First-principles data

IGZO, primary O recoil, layered, ordered Ga/Zn sites, lattice constants b < a < c, 1 Ga + 3 In neighbours, 182 atoms, T = 0 K, PKA direction [1 -0.25 -0.31], 65° from the nearest bond direction, impact parameter 0.7 Å on the O atom 4.5 Å along the path, single run with E_PKA = 13.1 eV / DFT-r2SCAN (remark: not checked against measurements; may depend on the k-points and the cell's size) / E_stored (relaxed defect configuration): 6.21 eV
gallium nitride (P6_3mc), primary N recoil, B4 (wurtzite) structure, knock-on atom with 4 bonds to Ga, 192-atom box at 0 K, knock-on direction [-0.37 1 -0.63 0.32], 20° from aiming at a first neighbour, Ga atom at forward distance 1.8 Å and lateral offset 0.7 Å, one simulation with 29.7 eV initial kinetic energy / HSE06 on r²SCAN geometries (remark: not checked against measurements) / E_stored (relaxed defect configuration): 7.43 eV
aluminum fluoride, primary Al recoil, α-AlF3, 6 F neighbours, 176-atom supercell at 0 K, PKA direction [1 -0.14 -0.86 -0.18], 22° from the closest bond direction, impact parameter 0.5 Å with the F atom 4.1 Å ahead / r²SCAN molecular dynamics (remark: not checked against measurements) / E_stored (relaxed defects, E_PKA = 56.3 eV): 5.52 eV / E_stored (relaxed defects, E_PKA = 61.6 eV): 13.77 eV
InGaAs2, recoiling In atom, CuAu-ordered zinc blende structure, bonded to 4 As, 144-atom cell at 0 K, kicked along [-0.52 -0.3 1], 24° from pointing at a bonded neighbour, on a line that passes 1.1 Å from the As atom 2.4 Å ahead, one trajectory after a recoil of 17.2 eV / PBEsol on r²SCAN geometries (remark: not checked against measurements) / E_stored (relaxed defect configuration): 4.42 eV
antimony telluride, primary Te recoil, tetradymite structure, 3-fold coordinated by Sb, 140-atom supercell at 0 K, r2SCAN+rVV10 lattice constants, recoil ~3° from [11-20] and 42° from a bond direction, impact parameter 0.2 Å with the Te atom 4.3 Å ahead, single trajectory at 8.29 eV recoil energy / DFT-r2SCAN (remark: not checked against measurements) / E_stored (relaxed defect configuration): 2.28 eV
silica, primary Si recoil, α-quartz type, 4-fold O coordination, 180 atoms per supercell, 0 K, knock-on about 3° off [0001], at 42° to the vector to a bonded atom, aimed 0.9 Å wide of the O atom 4.3 Å downrange / r²SCAN molecular dynamics (remark: not checked against measurements) / E_stored (relaxed defects, E_PKA = 46.9 eV): 17.69 eV / E_stored (relaxed defects, E_PKA = 51.4 eV): 18.76 eV
BN (F-43m), recoiling B atom, bonded to 4 N, 184-atom cell at 0 K, kicked along [-1 -0.72 0.65], 11° from pointing at a bonded neighbour, on a line that passes 0.3 Å from the N atom 1.5 Å ahead, one trajectory after a recoil of 35.7 eV / HSE06 on r²SCAN geometries (remark: not checked against measurements) / E_stored (relaxed defect configuration): 14.47 eV
aluminum antimonide (F-43m), primary Sb recoil, primary knock-on atom with 4 bonds to Al, given 14.3 eV of kinetic energy along [1 0.08 0.09], 55° from head-on with a bonded neighbor, aimed 1.6 Å wide of the Al atom 4.9 Å ahead, one 144-atom simulation at 0 K / HSE06 on r²SCAN geometries (remark: not checked against measurements) / E_stored (relaxed defect configuration): 7.18 eV
aluminum arsenide (F-43m), primary Al recoil, primary knock-on atom with 4 bonds to As, given 29.7 eV of kinetic energy along [-1 0.15 0.55], 46° from head-on with a bonded neighbor, aimed 1.1 Å wide of the As atom 4.6 Å ahead, one 144-atom simulation at 0 K / RPBE on r²SCAN geometries (remark: not checked against measurements) / E_stored (relaxed defect configuration): 10.40 eV
molybdenum disulfide, primary S recoil, 2H, bonded to 3 Mo, 150-atom periodic cell, 0 K, lattice optimised with r2SCAN+rVV10, PKA direction about 3° off the backward extension of a bond, 98° from the closest bond, 133° off the c axis, path 0.2 Å from the S atom lying 4.8 Å ahead, ER = 9.09 eV (single run) / RPBE on r²SCAN geometries (remark: not checked against measurements) / E_stored (relaxed defect configuration): 5.85 eV
WS2, recoiling W atom, 2H polytype, bonded to 6 S, 150-atom cell at 0 K, at r2SCAN+rVV10's lattice, kicked along [-1 0.73 0.27 -0.02], 55° from pointing at a bonded neighbour, on a line that passes 0.8 Å from the W atom 3.1 Å ahead, one trajectory after a recoil of 51.4 eV / PBEsol on r²SCAN geometries (remark: not checked against measurements) / E_stored (relaxed defect configuration): 13.18 eV
silicon nitride, primary Si recoil, β-Si3N4 structure, 4-fold coordinated by N, 182-atom supercell at 0 K, PKA direction [-0.54 0.06 0.49 -1], 34° from the nearest bond direction, impact parameter 0.3 Å with the Si atom 3.0 Å ahead, single trajectory at a PKA energy of 97.2 eV / RPBE on r²SCAN geometries (remark: not checked against measurements) / E_stored (relaxed defect configuration): 18.65 eV